{"compound": "amorphous Si3N4 with 4.3 NH2 and 4.3 NH per nm²", "system": "reaction N-H* + Hf(MeCp)2Me(OMe) → N-Hf(MeCp)2(OMe)* + CH4 (Hf(MeCp)2Me(OMe) = methoxo(methyl)bis(methylcyclopentadienyl)hafnium) at a full inhibitor layer of acetylacetone (enol) (bound by Hacac + NH2* → C5H7O2* + NH3; 3.4 per nm²), 1.16 nm² cell, gas at 10 Pa", "method": "transition-state theory on HSE06-D3(BJ)//r2SCAN+rVV10", "remark": "not checked against measurements; from a constrained structure, not a true saddle; its edge-sharing tetrahedra may be unusually reactive; one patch of a glass that a learned potential made; the slab has a lower form; with estimated vibrations", "log10 of the surface reaction rate constant relative to the adsorbed state, k in s⁻¹, T = 250 °C": -66.2}
{"compound": "Al(CH3)_ads → Al_ads + CH3_ads on Al/Co-terminated CoAl(110)", "method": "harmonic transition-state theory on RPBE//rev-vdW-DF2", "lg(k_fwd/s⁻¹) at 200 °C": -5.5, "lg(k_fwd/s⁻¹) at 300 °C": -2.5, "lg(k_fwd/s⁻¹) at 400 °C": -0.4, "log10 of the site-normalized backward rate constant in s⁻¹ at unit coverages, 300 °C": 7.1}
{"compound": "monoclinic IGZO", "space_group": "P2/m, No. 10", "system": "Co dopant on a Ga site (Co_Ga), ordered-cation model, N↑ − N↓ equivalent to 3 μB at q = +1 and 4 μB at q = 0", "method": "r2SCAN", "remark": "the spin is unsure; a lower electronic state was found; such values missed their lab check", "effective phonon energy at charge +1, +1/0 configuration coordinate [meV]": 39, "E(q = 0, R_eq of q = +1) − E(q = 0, R_eq of q = 0) [eV]": 0.85, "Huang–Rhys factor for lattice relaxation after the charge-state change +1 → 0, evaluated in charge state 0": 19, "effective phonon energy at charge 0, +1/0 configuration coordinate [meV]": 38, "spectral width of the emission at T = 0 K (e⁻ capture, initial q = +1) [eV]": 0.50}
{"compound": "amorphous SiO2 with 4.1 OH per 100 Å² of surface", "system": "reaction O-H* + Mo(PhEt)2 → O-Mo(PhEt)(PhEt·H)* (Mo(PhEt)2 = bis(ethylbenzene)molybdenum) at a full inhibitor layer of (dimethylamino)trimethylsilane (bound by SiMe3(NMe2) + H* → SiC3H9* + C2H7N; 2.8 per nm²), less one molecule per cell,, A = 1.45 nm² per cell", "method": "HSE06-D3(BJ)//r2SCAN+rVV10", "remark": "not checked against measurements; a spectator ligand has slipped on or left its metal; from a constrained structure, not a true saddle; one patch of a glass that a learned potential made; the slab has a lower form", "energy of the transition state with respect to the separated reactants [eV]": 1.74, "activation barrier from the adsorbed state [eV]": 2.68, "transition-state energy difference between the inhibited and uninhibited surfaces (inhibited − uninhibited, each at its best site) [eV]": 1.83}
{"compound": "the gas-phase reaction BMe2(StBu) → BMe2(SH) + Me2C=CH2", "method": "CCSD(T)//PBE0-D3(BJ)", "remark": "not checked against measurements", "enthalpy of activation at 298 K (one step) [kJ/mol]": 246.7}
{"compound": "SiH3CH3(ads) on Si-terminated MoSi2(112), tetragonal phase", "method": "rev-vdW-DF2", "vibrational zero-point energy change accompanying adsorption [eV]": 0.01, "Bader charge on the adsorbate (net) [e]": -0.03, "ΔWF on adsorption, 1.24 nm² per adsorbate [eV]": -0.08, "top harmonic vibrational frequency of the adsorbed species [1/cm]": 3021}
{"compound": "individual Ne atom on a suspended, defect-free single-layer h-BN membrane", "method": "transition-state theory on RPBE-D3(0) on r2SCAN+rVV10 geometries", "remark": "not checked against measurements; bonds of the sheet break open; rough, by a factor of ten or more; no tunnelling", "log₁₀ of the per-pore translocation rate in s⁻¹ from gas at 25 °C and 1 bar": -189.6, "log₁₀ of the per-pore translocation rate in s⁻¹ from gas at 400 °C and 1 bar": -80.7}
{"compound": "layered hexagonal (held flat) Al0.75Sc0.25N with Ga on 16.7% of the cation sites", "system": "clamped to the wurtzite phase's (0001) plane at +1% biaxial strain, one quasi-random Al28Sc12Ga8N48 cell", "method": "HSE06 on r2SCAN+rVV10 geometries", "remark": "this method missed its lab check", "calculated band gap (counting any defect levels) [eV]": 3.0}
{"compound": "α-arsenic selenide", "system": "Ga dopant on an As site (Ga_As), site 4e (3 × Se, mean bond length 2.42 Å)", "method": "HSE06", "remark": "a further charge may be stable", "sole stable charge state [e]": 0.00}
{"compound": "amorphous mixed oxide of indium, gallium and zinc in the atomic proportions 5:1:3", "system": "In atom (bonded to 6 O at 2.16 to 2.37 Å), defect-free, melt-quenched sample 1", "method": "LAK on r2SCAN geometries", "remark": "such values missed their lab check, which had only other elements; a learned potential made the glass", "¹¹⁵In NMR quadrupolar coupling parameter C_Q [MHz]": -148}
{"compound": "cyclo[CH(O)CHCHCHCHCH]* on Rh(111)", "method": "rev-vdW-DF2", "Bader charge on the adsorbate (net) [e]": -0.51, "ΔWF on adsorption, 1.01 nm² per adsorbate [eV]": -0.82, "top harmonic vibrational frequency of the adsorbed species [1/cm]": 3029}
{"compound": "gaseous RhO3", "system": "name: rhodium trioxide", "method": "ωB97M-V without VV10//ωB97X-D3(BJ)", "remark": "not checked against measurements; spin-contaminated", "mean electronic polarisability at zero frequency [Å^3]": 6.89}
{"compound": "orthorhombic zirconium disilicide", "space_group": "Cmcm, No. 63", "system": "Zr_Si-V_Si pair", "method": "PBEsol", "remark": "the same calculation in r2SCAN missed its lab check on diffusion in compounds", "E_m along c [eV]": 2.08, "defect formation energy plus migration barrier along the c axis, stoichiometric crystal at 300 °C [eV]": 6.31}
{"compound": "zinc blende indium phosphide", "system": "In vacancy defect (Vac_In), total magnetization (μB): 1 for q = -2, 0 for q = -3", "method": "DD-r2SCAN", "(-3/-2) thermodynamic transition level above the valence band edge [eV]": 0.98, "(-3/-2) thermodynamic transition level below the conduction band edge [eV]": 0.49}
{"compound": "HfSiO4 glass", "system": "one Ne atom, at the minimum-energy site of one simulation cell, centre 2.7 Å from the closest atom of the guest-free glass, closest contact Ne···O = 2.73 Å", "method": "r2SCAN+rVV10", "remark": "not checked against measurements; a learned potential made the glass", "gas insertion energy E_ins (w.r.t. the free gas, negative for binding) [eV]": -0.14, "zero-point vibrational energy (ZPVE) correction to the solution energy [eV]": 0.02}
{"compound": "gas-phase dissociation BH2(tBu) → BH2 + tBu", "method": "ωB97M-V//ωB97X-D3(BJ)", "remark": "not checked against measurements", "bond cleavage energy at 0 K [eV]": 4.12}
{"compound": "TiSi2", "space_group": "Fddd", "system": "cleavage on the (110) plane, C54 structure, axes b < a < c, cut between atomic planes 0.72 Å apart, with Si outermost on both sides", "method": "r2SCAN+rVV10 on r2SCAN geometries", "remark": "not checked against measurements; r2SCAN probably overstates the clean faces' magnetism", "ideal work of separation to form two surfaces relaxed with (1×1) periodicity [J/m2]": 4.28, "rigid decohesion energy (sum over both surfaces, no relaxation) [J/m2]": 5.41, "maximum traction under rigid separation (estimated at the r2SCAN peak-traction opening) [GPa]": 31.9}
{"compound": "fragmentation of surface-bound Al(iPr-amd)(C2H5)2 into Al(C2H5)2 and iPr-amd adsorbates on the (110) face of NiAl (Al/Ni-terminated)", "system": "iPr-amd: N,N'-diisopropylacetamidinate", "method": "harmonic transition-state theory on r2SCAN+rVV10//rev-vdW-DF2", "remark": "the same calculation in rev-vdW-DF2 missed its lab check on barriers; a much lower path may exist; DFT didn't follow the whole path", "lg(k_fwd/s⁻¹) at 200 °C": -0.9, "lg(k_fwd/s⁻¹) at 300 °C": 0.9, "lg(k_fwd/s⁻¹) at 400 °C": 2.3, "log10 of the site-normalized backward rate constant in s⁻¹ at unit coverages, 300 °C": -2.3, "log10 of the fraction of gas-phase collisions with the surface that lead to reaction at 300 °C": -9.5}
{"compound": "the aqueous equilibrium [TaO(OH)3(H2O)2] + NH3 ⇌ [TaO(NH3)(OH)3(H2O)] + H2O", "method": "ωB97M-V/SMD//B3LYP-D4 with 12 explicit outer waters", "remark": "not checked against measurements, and ωB97M-V/SMD's mean absolute error on binding constants is 1.8 log units", "decadic logarithm of K_eq at 25 °C": 3.5, "Δ_rG° at 25 °C [kJ/mol]": -19.9}
{"compound": "3-hexyne adsorbed on Si(100)-(2×1), with one Cl on each dimer atom", "system": "coverage 0.85 per nm², reacted: C6H10Cl (with Cl from the surface, on Si)", "method": "HSE06-D3//r2SCAN+rVV10", "remark": "not checked against measurements; other products may be lower", "energy change on reactive adsorption of the gas-phase molecule (negative if exothermic) [eV]": -0.57}
{"compound": "3C-silicon carbide", "space_group": "F-43m, No. 216", "system": "P-H pair (P_Si–H_i), lowest-energy configuration for each charge state", "method": "r2SCAN", "remark": "the pair may not be bound; not checked against measurements", "(0/+2) thermodynamic transition level above the valence band edge [eV]": 0.92, "pressure coefficient of the energy separation from the VBM up to the (+2/0) level [meV/GPa]": -2, "pressure dependence of the (+2/0) level depth below E_C, d(E_C − E_T)/dP [meV/GPa]": -1}
{"compound": "dissociation of adsorbed CH2C(CH2)NH2 into adsorbed CH2C(CH)NH2 and H on Mo/N-terminated β-Mo2N(001)", "method": "optB88-vdW//rev-vdW-DF2", "remark": "the same calculation in rev-vdW-DF2 missed its lab check; the program warned about an electronic state", "activation energy from the adsorbed reactant [eV]": 0.55}
{"compound": "α-gallium nitride", "system": "Ca dopant on a Ga site (Ca_Ga)", "method": "r2SCAN with HSE06 band edges", "remark": "a further charge may be stable; this method missed its lab check", "max. stable charge state q [e]": 0.00, "lowest stable charge state [e]": -1}
{"compound": "amorphous HfO2 with 6.7 OH per 100 Å² of surface", "system": "reaction O-H* + Hf(NMe2)4 → O-Hf(NMe2)3* + HNMe2 (Hf(NMe2)4 = tetrakis(dimethylamido)hafnium) at a full inhibitor layer of ethanethiol (bound by EtSH + OH* → C2H5S* + H2O; 3.3 per nm²), A = 1.19 nm² per cell", "method": "optB88-vdW//r2SCAN+rVV10", "remark": "not checked against measurements; from a constrained structure, not a true saddle; one patch of a glass that a learned potential made", "energy of the transition state with respect to the separated reactants [eV]": 0.04, "activation barrier from the adsorbed state [eV]": 1.06, "transition-state energy difference between the inhibited and uninhibited surfaces (inhibited − uninhibited, each at its best site) [eV]": 2.06}